Simulation summary

CuNi₃Y₂ (space group P6₃/mmc, no. 194) was studied in r2SCAN meta-GGA, where its a-axis length equals 5.136 Å and its lattice constant c equals 8.132 Å. NbO₁₀TaV₂ (space group P1, no. 1) was studied in HSE06 hybrid DFT, where its a-axis length equals 3.701 Å, its lattice parameter b equals 7.490 Å and its lattice constant c equals 7.583 Å.